{"formula": "orthorhombic ordered Mg0.5Zn0.5O", "sg": "#26", "case": "Ca substituting for Mg, an ordered alloy", "xc": "r2SCAN", "Bader charge on Ca for defect charge state q = 0 [e]": 1.53}
{"formula": "Al4Sb3As", "sg": "P-43m", "case": "Ca on Al's site, an ordered alloy", "xc": "r²SCAN+rVV10", "Bader charge on Ca for defect charge state q = 0 [e]": 1.40, "Bader charge on Ca for defect charge state q = -1 [e]": 1.40}